1. CdMgO4Zn2 (P3m1), biaxial ε∥ = -1.5%, (0001) plane: LDA (remark: doubtful: the gap is so narrow that the bands may be inverted) conduction-band effective mass 0.11 mₑ
2. carbon, two-dimensional crystal: AIREBO (force field) (remark: without LO-TO splitting) top zone-centre optical mode 1766 cm-1
3. Co2Mo (Fd-3m): rev-vdW-DF2 (remark: doubtful: it includes the strain energy of another functional's geometry) formation energy per atom 0.0 eV per atom
4. CsF2Rb (P4/mmm): SevenNet-l3i5+D3(BJ) (machine-learned potential) K0 29 GPa